{"formula": "BSiPN4", "sg": "#146", "case": "biaxially strained by +1.5% in the (10-10) plane", "xc": "PBEsol", "remark": "without LO-TO splitting", "highest phonon wavenumber at q = 0 (without LO–TO splitting) [cm⁻¹]": 1310}
{"formula": "ScAg2NaCl6", "sg": "#148", "xc": "HSE06", "calculated bandgap [eV]": 4.59}
{"formula": "ordered PbS0.4Se0.4Te0.2", "sg": "#160", "xc": "AM05", "remark": "doubtful", "effective mass of electrons [m₀]": 0.13}
{"formula": "ordered Mg0.5Zn0.5Al2O4", "sg": "#160", "xc": "r²SCAN", "remark": "without LO-TO splitting", "highest phonon wavenumber at q = 0 (without LO–TO splitting) [cm⁻¹]": 797}
{"formula": "SnAlCuSe4", "sg": "#82", "case": "biaxially strained by -1% in the (001) plane", "xc": "r²SCAN", "minimum optical phonon frequency ω_min at the Γ point (imaginary modes negative) [cm⁻¹]": 67.29}
{"formula": "ScBr2I", "sg": "#63", "xc": "r²SCAN", "remark": "doubtful", "reciprocal of the direction-averaged inverse hole effective mass [m₀]": 0.597}
{"formula": "ZnAgSbO4", "sg": "#82", "xc": "HSE06", "calculated lowest direct bandgap [eV]": 2.463}
{"formula": "27R-carborundum", "case": "+1.5% uniaxial strain parallel to [1-100]", "xc": "r²SCAN", "strain energy [meV/atom]": 3.561, "σ_uniaxial (tensile > 0) [GPa]": 7.334}
{"formula": "GeHfO3", "sg": "P21/m", "xc": "TPSS", "remark": "doubtful", "reciprocal of the direction-averaged inverse hole effective mass [m₀]": 1.493}
{"formula": "Mo2Ti3Si2C7", "sg": "#160", "case": "under biaxial strain of -2.25% in the (0001) plane, other dimensions fixed", "xc": "r²SCAN", "remark": "without LO-TO splitting", "highest phonon wavenumber at q = 0 (without LO–TO splitting) [cm⁻¹]": 854}
{"formula": "Al4RhLaSi2", "sg": "#123", "xc": "MS2", "average volume per atom [Å³/atom]": 17.9}
{"formula": "ScLa2Si2", "sg": "#71", "xc": "r²SCAN+SOC", "average DOS within approximately ±0.2 eV of the Fermi level [states/eV per atom]": 0.918}
{"formula": "zinc metagermanate ilmenite", "xc": "PET-OMAD-S (machine-learned potential)", "lattice thermal conductivity (κ_xx + κ_yy + κ_zz)/3 at 300 K [W/(m·K)]": 8.524, "lattice thermal conductivity perpendicular to the c axis at 300 K [W/(m·K)]": 9.469, "lattice thermal conductivity κ_L along c at 300 K [W/(m·K)]": 6.633, "lattice thermal conductivity (κ_xx + κ_yy + κ_zz)/3 at 300 K with one isotope per element [W/(m·K)]": 8.694}
{"formula": "Co4CuNb", "sg": "#216", "xc": "r²SCAN+rVV10", "average DOS within approximately ±0.2 eV of the Fermi level [states/eV per atom]": 1.043, "spin polarisation in the vicinity of the Fermi level [%]": -53.97, "maximum local spin moment [μ_B]": 1.676}
{"formula": "ZnMgCdS3", "sg": "#9", "xc": "r²SCAN", "average distance from Zn to its 4 nearest neighbors [angstrom]": 2.347, "average distance from Mg to its 4 nearest neighbors [angstrom]": 2.445}
{"formula": "Zn4Cd2S3Te3", "sg": "#156", "xc": "HSE06", "calculated bandgap [eV]": 0.80}